With r2SCAN + spin-orbit coupling, we obtain for half-Heusler LiInGe (remark: The undoped crystal's own electrons and holes change the coefficient by 10 μV/K or more up to 10¹⁸ per cm³ at 300 K, up to 10¹⁹ at 600 K and up to 10²⁰ at 900 K, and the second set's often at heavier doping and lower temperature too. Those values, of which some even have their sign reversed, hang on the gap, and on giving electrons and holes the same relaxation time. r2SCAN can close a real gap) a undoped carriers of each sign (300 K) of 3.8e+17 per cm³, a undoped carriers of each sign (600 K) of 4e+18 per cm³ and a undoped carriers of each sign (900 K) of 1.7e+19 per cm³. With r2SCAN + spin-orbit coupling, we obtain for Cu2CdGeTe2Se2 in C2 (remark: The undoped crystal's own electrons and holes change the coefficient by 10 μV/K or more up to 10¹⁸ per cm³ at 300 K, up to 10¹⁹ at 600 K and up to 10²⁰ at 900 K, and the second set's often at heavier doping and lower temperature too. Those values, of which some even have their sign reversed, hang on the gap, and on giving electrons and holes the same relaxation time. r2SCAN usually makes a gap too narrow. HSE06 gives these bands a gap of 0.69 eV) a undoped carriers of each sign (300 K) of 1.3e+17 per cm³, a undoped carriers of each sign (600 K) of 2.5e+18 per cm³ and a undoped carriers of each sign (900 K) of 1.2e+19 per cm³. Calculations on Mg3HfTi2N6 in C2/m with r2SCAN + spin-orbit coupling (remark: The undoped crystal's own electrons and holes change the coefficient by 10 μV/K or more up to 10¹⁹ per cm³ at 900 K, and the second set's often at heavier doping and lower temperature too. Those values hang on the gap, and on giving electrons and holes the same relaxation time. r2SCAN usually makes a gap too narrow. HSE06 gives these bands a gap of 1.49 eV) yield a undoped carriers of each sign (600 K) of 2.3e+16 per cm³ and a undoped carriers of each sign (900 K) of 7.8e+17 per cm³. Calculations on TiRuSi in Pnma with HSE06 + spin-orbit coupling yield a undoped carriers of each sign (300 K) of 1.1e+20 per cm³, a undoped carriers of each sign (600 K) of 1.9e+20 per cm³ and a undoped carriers of each sign (900 K) of 3.1e+20 per cm³. With HSE06 + spin-orbit coupling, we obtain for PtS2 in R-3m a undoped carriers of each sign (900 K) of 3.4e+16 per cm³. Calculations on pyrite-type ZnS2 with r2SCAN + spin-orbit coupling yield a undoped carriers of each sign (900 K) of 3.4e+15 per cm³. With HSE06 + spin-orbit coupling, we obtain for ordered CuIn0.5Al0.5Te2 in I-42m a undoped carriers of each sign (600 K) of 1.8e+15 per cm³ and a undoped carriers of each sign (900 K) of 9.5e+16 per cm³. With HSE06 + spin-orbit coupling, we obtain for NaCuZrS3 in Cmcm a undoped carriers of each sign (900 K) of 3.1e+16 per cm³. With r2SCAN + spin-orbit coupling, we obtain for Ba2P7Br in P2_1/m a undoped carriers of each sign (900 K) of 4.6e+15 per cm³. With HSE06 + spin-orbit coupling, we obtain for Hf2Pd2AlBi in I-42d a undoped carriers of each sign (300 K) of 6.6e+14 per cm³, a undoped carriers of each sign (600 K) of 4.7e+17 per cm³ and a undoped carriers of each sign (900 K) of 6.1e+18 per cm³. With r2SCAN + spin-orbit coupling, we obtain for HgZn2S3 in Fdd2 a undoped carriers of each sign (900 K) of 5.1e+15 per cm³. Calculations on Ba5ZrN4F2 in Amm2 with HSE06 + spin-orbit coupling yield a undoped carriers of each sign (900 K) of 1.5e+15 per cm³. Calculations on BaSrMgAsP in Cmc2_1 with HSE06 + spin-orbit coupling yield a undoped carriers of each sign (900 K) of 5.6e+15 per cm³. With r2SCAN + spin-orbit coupling, we obtain for ordered BeSnAs0.5P1.5 in C2 (remark: The undoped crystal's own electrons and holes change the coefficient by 10 μV/K or more up to 10¹⁸ per cm³ at 900 K, and the second set's often at heavier doping and lower temperature too. Those values hang on the gap, and on giving electrons and holes the same relaxation time. r2SCAN usually makes a gap too narrow. HSE06 gives these bands a gap of 1.44 eV) a undoped carriers of each sign (600 K) of 1.6e+15 per cm³ and a undoped carriers of each sign (900 K) of 1e+17 per cm³. With r2SCAN + spin-orbit coupling, we obtain for LaTeF in P63/mmc (remark: The undoped crystal's own electrons and holes change the coefficient by 10 μV/K or more up to 10¹⁸ per cm³ at 900 K, and the second set's often at heavier doping and lower temperature too. Those values hang on the gap, and on giving electrons and holes the same relaxation time. r2SCAN usually makes a gap too narrow. HSE06 gives these bands a gap of 1.36 eV) a undoped carriers of each sign (600 K) of 1.3e+15 per cm³ and a undoped carriers of each sign (900 K) of 7.1e+16 per cm³. Calculations on AgP3Se6 in C2 with r2SCAN + spin-orbit coupling (remark: The undoped crystal's own electrons and holes change the coefficient by 10 μV/K or more up to 10¹⁸ per cm³ at 900 K, and the second set's often at heavier doping and lower temperature too. Those values hang on the gap, and on giving electrons and holes the same relaxation time. r2SCAN usually makes a gap too narrow. HSE06 gives these bands a gap of 1.38 eV) yield a undoped carriers of each sign (600 K) of 3.6e+15 per cm³ and a undoped carriers of each sign (900 K) of 2.3e+17 per cm³. With r2SCAN + spin-orbit coupling, we obtain for Ga4SnSb2Se in I-42m (remark: The undoped crystal's own electrons and holes change the coefficient by 10 μV/K or more up to 10¹⁹ per cm³ at 600 K and up to 10¹⁹ at 900 K, and the second set's often at heavier doping and lower temperature too. Those values, of which some even have their sign reversed, hang on the gap, and on giving electrons and holes the same relaxation time. r2SCAN usually makes a gap too narrow. HSE06 gives these bands a gap of 0.59 eV) a undoped carriers of each sign (300 K) of 1.1e+16 per cm³, a undoped carriers of each sign (600 K) of 7.1e+17 per cm³ and a undoped carriers of each sign (900 K) of 4.4e+18 per cm³. Calculations on sulvanite-type Cu3VTe4 in P-43m with r2SCAN + spin-orbit coupling (remark: The undoped crystal's own electrons and holes change the coefficient by 10 μV/K or more up to 10¹⁸ per cm³ at 600 K and up to 10¹⁹ at 900 K, and the second set's often at heavier doping and lower temperature too. Those values hang on the gap, and on giving electrons and holes the same relaxation time. r2SCAN usually makes a gap too narrow. HSE06 gives these bands a gap of 1.00 eV) yield a undoped carriers of each sign (600 K) of 4.7e+17 per cm³ and a undoped carriers of each sign (900 K) of 8e+18 per cm³. With HSE06 + spin-orbit coupling, we obtain for Cu3AuS2 in P1 a undoped carriers of each sign (600 K) of 7.5e+14 per cm³ and a undoped carriers of each sign (900 K) of 5.5e+16 per cm³. With HSE06 + spin-orbit coupling, we obtain for rhombohedral CaC6 a undoped carriers of each sign (300 K) of 8.1e+21 per cm³, a undoped carriers of each sign (600 K) of 8.1e+21 per cm³ and a undoped carriers of each sign (900 K) of 8.2e+21 per cm³. With HSE06 + spin-orbit coupling, we obtain for 1T-HfSe2 a undoped carriers of each sign (600 K) of 8.5e+15 per cm³ and a undoped carriers of each sign (900 K) of 3.9e+17 per cm³. Calculations on Hg4TeSeS2 in I-42m with r2SCAN + spin-orbit coupling (remark: The undoped crystal's own electrons and holes change the coefficient by 10 μV/K or more up to 10¹⁹ per cm³ at 300 K, up to 10²⁰ at 600 K and up to 10²⁰ at 900 K, and the second set's often at heavier doping and lower temperature too. Those values, of which some even have their sign reversed, hang on the gap, and on giving electrons and holes the same relaxation time. r2SCAN usually makes a gap too narrow) yield a undoped carriers of each sign (300 K) of 2.8e+18 per cm³, a undoped carriers of each sign (600 K) of 9.4e+18 per cm³ and a undoped carriers of each sign (900 K) of 2e+19 per cm³. Calculations on BaSn2 in P-3m1 with HSE06 + spin-orbit coupling yield a undoped carriers of each sign (300 K) of 1.3e+19 per cm³, a undoped carriers of each sign (600 K) of 3.4e+19 per cm³ and a undoped carriers of each sign (900 K) of 6.5e+19 per cm³. Calculations on orthorhombic Sr2Si in Pnma with HSE06 + spin-orbit coupling yield a undoped carriers of each sign (600 K) of 1.7e+16 per cm³ and a undoped carriers of each sign (900 K) of 5.9e+17 per cm³.